Crystal  Symmetry  Theory  Remark  ΔH_mix relative to TiAgCuAl (F-43m) and TiAgCuGa (F-43m) [meV per atom]
Ti2Ag2Cu2AlGa  P-4m2  LDA  doubtful: it includes the strain energy of another functional's geometry  -2.227